Simulation summary

orthorhombic Pt3Mg (#65), neutral antisite magnesium on the platinum sublattice (MgPt) (next to 4 Mg and 8 Pt), Pt-rich environment, 32 atoms per supercell | TM (remark: doubtful: it includes the strain energy of another functional's geometry) | defect formation enthalpy ΔHf: 1.57 eV
tetragonal titanium disulfide (#141), cerium atom occupying a titanium lattice site (CeTi), substitution level 1/8 | r²SCAN | calculated energy gap between occupied and unoccupied states: 0.165 eV
rhombohedral chromium disulfide (#160), free-standing 2D crystal, 2L | rVV10 | EA: 5.19 eV
triclinic ordered KInAs0.75P0.25 (#1) | BEEF-vdW | harmonic average of the effective mass of holes over crystal directions: 0.805 mₑ
BaCrS2 (P4/nmm), (001) surface, 9.0 Å film | HSE (remark: doubtful) | EA: 2.64 eV
tetragonal Ni4ScMg3(110) slab (#123), 8.7 Å slab | GGA-PBEsol | vacuum work function: 3.90 eV
rhombohedral TiTl2LiCl6(10-10) slab (#148), 6.0 Å slab | LDA | vacuum work function: 4.20 eV
tetragonal BiAu2Mg(110) slab (#123), 9.7 Å slab | PBEsol+D3 (remark: doubtful: it includes the strain energy of another functional's geometry) | surface energy: 1.28 J m-2
tolbachite (copper(II) chloride) (#12), free-standing 2D crystal, 2L | rev-vdW-DF2 | average nearest-neighbor distance ⟨dNN⟩: 2.286 Å | thickness d from the bottommost to the topmost atom: 8.473 Å | mean interlayer d-spacing: 5.722 Å
PtAg3 (Pm-3m), Ga substituting for Ag, 1 in 24 | GGA-PBEsol | DOS near EF (about ±0.4 eV): 0.274 states/eV per atom
rhombohedral Sn2InAu2Sb (#160), neutral antimony monovacancy (VSb), 24-atom host supercell | vdW-DF-cx | DOS near EF (about ±0.4 eV): 0.422 states/eV per atom
MgCd7Ga (Fmm2) | HISS | atomic volume: 21.4 Å^3/atom